First-principles data

1. Y3MnAl3Ge2 (P-62m): DFT (PBEsol) near-Fermi-level density of states (DOS, window half-width ≈ 0.4 eV) 0.515 states/eV per atom, spin polarization near EF -47.62 %, largest on-site spin moment 1.930 Bohr magnetons, magnetocrystalline anisotropy energy (MAE, easy axis positive) -0.030 meV per atom, magnetocrystalline anisotropy energy density (positive for an easy axis) -0.255 MJ/m³, element-resolved orbital moment for the most magnetic element 0.044 Bohr magnetons
2. YRu2BP (Cmcm): DFT (PBEsol) near-Fermi-level density of states (DOS, window half-width ≈ 0.4 eV) 0.527 states/eV per atom, GH 76.41 GPa, VRH Young's modulus 203.3 GPa, Γ-point frequency of the computational cell's topmost phonon branch 861.2 cm-1, VRH Poisson's ratio 0.330, polycrystalline longitudinal sound velocity 6.329 km s⁻¹
3. HfRhCoIn (I-4m2): r2SCAN meta-GGA near-Fermi-level density of states (DOS, window half-width ≈ 0.4 eV) 0.312 states/eV per atom, largest on-site spin moment 1.508 Bohr magnetons
4. La2Ni2SbP (P-6m2), neutral P vacancy, simulation box of 24 atoms: WC near-Fermi-level density of states (DOS, window half-width ≈ 0.4 eV) 0.680 states/eV per atom
5. Zr5ZnSn3 (P63/mcm), Ga incorporated on the Sn sublattice, substitution level 1/12: rMS-RPBEl near-Fermi-level density of states (DOS, window half-width ≈ 0.4 eV) 0.736 states/eV per atom
6. NiZn2Al6 (P31m), neutral Al vacancy (4-fold site), 27-atom cell: SG4 near-Fermi-level density of states (DOS, window half-width ≈ 0.4 eV) 0.375 states/eV per atom
7. TaS2 (tantalum disulfide) (R-3m), F incorporated on the S sublattice (site 1 of 2), substitution level 1/16: r2SCAN meta-GGA near-Fermi-level density of states (DOS, window half-width ≈ 0.4 eV) 0.450 states/eV per atom
8. YCo2In (Pmma), Cd incorporated on the In sublattice, substitution level 1/8: r2SCAN+rVV10 near-Fermi-level density of states (DOS, window half-width ≈ 0.4 eV) 0.671 states/eV per atom, spin polarization near EF -32.20 %, total magnetic moment per cell 26.26 Bohr magnetons, largest on-site spin moment 1.908 Bohr magnetons